When Ti2Ni3Al (Cmmm) is calculated with r2SCAN, the plasma energy ħω_p is 3.63 eV, the rms Fermi velocity ⟨v_F²⟩^(1/2) is 3.26 ×10⁵ m/s, the ρ_0 × λ is 13.4 ×10⁻¹⁶ Ω m², the smallest principal plasma frequency is 2.46 eV, the ω_p,max is 4.92 eV and the ρλ product along the best axis is 8.09 ×10⁻¹⁶ Ω m².
When triclinic IrTa(PO4)3 (P1) is calculated with r2SCAN, the hole effective mass at 13° from [10−1] is 6.6 m_0, the hole mass m_h at 12° off the b-axis is 8.8 m_0 and the hole effective mass at 8° from [1−11] is 39 m_0.
We ran r2SCAN shifted to the HSE06 gap on monoclinic Na7Y2(P3O10)(P2O7)2 (P2/c) and found that its energy at which direct absorption first reaches 1 per micrometre is 7.76 eV, its calculated excess of the optical onset over the energy gap is 1.01 eV, its energy at which direct absorption first reaches 10 per micrometre is 8.07 eV, its α at 589 nm (direct transitions only) is 0.00 per μm and its η_max of an ideal 0.5 μm thick solar cell (direct transitions only) is 0.0 %.
We ran HSE06 on monoclinic CaTiF5 (P2_1/c) and found that its maximum absolute site-projected moment within Ti spheres is 0.70 μ_B.